Computed values

orthorhombic CaMg3H8 (space group Immm, #71), Ga on the Mg site (site 1 of 2), 1 out of 6 by r²SCAN (remark: doubtful) => net spin moment of the cell 0.481 μB, largest spin moment on one atom 0.105 μB
Ga3Al2N5 (space group Cm), neutral N vacancy (site 3 of 5), 30-atom cell by PBEsol (remark: doubtful: the moment doesn't fit the electron count, so bands are partly filled on this k-mesh) => net spin moment of the cell 0.850 μB, largest spin moment on one atom 0.031 μB
tetragonal Hf3ZrO8 (space group I-42m, #121), neutral missing Hf atom (site 2 of 2), 24-atom host supercell by PBE => net spin moment of the cell 4 μB, largest spin moment on one atom 0.399 μB
monoclinic Mg2GeSiN4 (space group Pc, #7), In on the Ge site, 1 out of 4 by PBE+D3 => net spin moment of the cell 1 μB, largest spin moment on one atom 0.152 μB
monoclinic SnSi2Ge3 (space group Cm, #8), vanadium on the Sn site, 1 out of 5 by PBEsol => net spin moment of the cell 1 μB, largest spin moment on one atom 1.133 μB
cubic indium germanate, Pb on the In site, 1 out of 8 by AM05 (remark: doubtful) => net spin moment of the cell 0.111 μB, largest spin moment on one atom 0.029 μB
ZrTi3O8 (space group Cmmm), neutral Zr vacancy, 48-atom cell by PBE (remark: doubtful: the moment doesn't fit the electron count, so bands are partly filled on this k-mesh) => net spin moment of the cell 2.906 μB, largest spin moment on one atom 0.336 μB
trigonal YLu2F9 (space group P-3m1, #164), neutral missing Lu atom, 36-atom host supercell by PBEsol => net spin moment of the cell 1.001 μB, largest spin moment on one atom 0.400 μB
tetragonal KMgP (space group P4/nmm, #129), neutral missing Mg atom, 24-atom host supercell by r²SCAN (remark: doubtful: the moment doesn't fit the electron count, so bands are partly filled on this k-mesh) => net spin moment of the cell 1.111 μB, largest spin moment on one atom 0.182 μB
rhombohedral Cs4TiGeCl12 (space group R-3m, #166), neutral missing Cl atom (next to 1 Ti), 36-atom host supercell by PBE (remark: doubtful: the moment doesn't fit the electron count, so bands are partly filled on this k-mesh) => net spin moment of the cell 0.547 μB, largest spin moment on one atom 0.435 μB
W2Mo2Se3Te5 (space group P3m1), Sb substituting for Te (site 4 of 5), 1 in 15 by rev-vdW-DF2 (remark: doubtful) => net spin moment of the cell 0.297 μB, largest spin moment on one atom 0.032 μB
tetragonal BaPdF4 (space group I4/mcm, #140), neutral missing Ba atom, 24-atom host supercell by PW91 => net spin moment of the cell 2 μB, largest spin moment on one atom 0.422 μB
monoclinic Ba2MnO3 (space group C2/c, #15), Cr on the Mn site, 1 out of 4 by PBE (remark: not the ground state) => net spin moment of the cell 19 μB, largest spin moment on one atom 3.667 μB
tetragonal Zn2TiO4 (zinc orthotitanate) (space group P4122, #91), Ga on the Zn site (4-fold site), 1 out of 8 by PBE (remark: doubtful) => net spin moment of the cell 0.926 μB, largest spin moment on one atom 0.322 μB
ZnO (space group P42/mnm), P substituting for O, under +3% of biaxial strain in the (001) plane, 1 in 16 by PBE+D3(BJ) => net spin moment of the cell 1 μB, largest spin moment on one atom 0.432 μB
tetragonal Ga5P2As3 (space group I-4m2, #119), neutral missing Ga atom (next to 4 P), 30-atom host supercell by MS2 (remark: doubtful: the moment doesn't fit the electron count, so bands are partly filled on this k-mesh) => net spin moment of the cell 2.53 μB, largest spin moment on one atom 0.180 μB
trigonal Zn3S2Se (space group P3m1, #156), P on the S site (site 2 of 2), 1 out of 8 by PBEsol (remark: doubtful) => net spin moment of the cell 0.200 μB, largest spin moment on one atom 0.027 μB
tetragonal MgCdSe2 (space group I-42d, #122), Sb on the Se site, 1 out of 16 by PBEsol (remark: doubtful) => net spin moment of the cell 1.001 μB, largest spin moment on one atom 0.250 μB
wurtzite aluminum nitride, C on the N site, 1 out of 18 by r²SCAN (remark: doubtful) => net spin moment of the cell 1 μB
zinc-blende aluminium phosphide (space group F-43m, #216), Te on the P site, 1 out of 16 by revPBE (remark: doubtful) => net spin moment of the cell 0.111 μB, largest spin moment on one atom 0.015 μB
Ga2AlAs3 (space group P3m1), neutral Ga-on-As antisite (next to 1 Al and 3 Ga), 54-atom cell by optB86b-vdW (remark: doubtful) => net spin moment of the cell 0.003 μB
rhombohedral Li2TaNbO6 (space group R3, #146), neutral missing Li atom (site 2 of 2), 40-atom host supercell by PW91 => net spin moment of the cell 0.999 μB, largest spin moment on one atom 0.073 μB
4H-cadmium(II) iodide, Te on the I site (site 1 of 2), 1 out of 16 by PBE+D3(BJ) (remark: doubtful) => net spin moment of the cell 1 μB
rhombohedral BiSbBr6 (space group R3, #146), Si on the Bi site, 1 out of 4 by LDA (remark: doubtful) => net spin moment of the cell 1 μB
trigonal Hf3S4Se2 (space group P-3m1, #164), P on the Se site, 1 out of 8 by PBE+D3(BJ) (remark: doubtful) => net spin moment of the cell 0.330 μB, largest spin moment on one atom 0.051 μB
Zr2Sn2S7Se (space group P3m1), Sb substituting for Sn (site 1 of 2), 16.7% Sb by PBE+D3(BJ) (remark: doubtful) => net spin moment of the cell 0.004 μB, largest spin moment on one atom 0.001 μB
MgCdZn2O4 (space group Amm2), Fe substituting for Zn, 12.5% Fe by PBE (remark: doubtful: the moment doesn't fit the electron count, so bands are partly filled on this k-mesh) => net spin moment of the cell 4.453 μB, largest spin moment on one atom 3.718 μB
tetragonal KNaTa2O6 (space group P4/mmm, #123), N on the O site (4-fold site), 1 out of 24 by PBEsol => net spin moment of the cell 1 μB, largest spin moment on one atom 0.521 μB
rhombohedral RbLuOS (space group R3m, #160), neutral Rb interstitial, 28-atom host supercell by PBEsol => net spin moment of the cell 0.926 μB, largest spin moment on one atom 0.047 μB
ilmenite-type manganese metastannate, neutral Mn interstitial, 40-atom host supercell by AM05 => net spin moment of the cell 4.926 μB, largest spin moment on one atom 4.396 μB
H6AlO4Cl (space group C2/c), neutral Cu interstitial, 48-atom cell by PBE => net spin moment of the cell 1 μB, largest spin moment on one atom 0.742 μB
tetragonal LiH2N (space group P42/ncm, #138), Mn on the Li site, with 12.5% manganese by PBE+D3(BJ) (remark: doubtful: the moment doesn't fit the electron count, so bands are partly filled on this k-mesh) => net spin moment of the cell 4.122 μB, largest spin moment on one atom 3.546 μB